Simulation summary

formula	symmetry	method	remark	bulk modulus [GPa]
BaMn₂O₇Tb₂	C2/m	r2SCAN+U	4f moments left out	149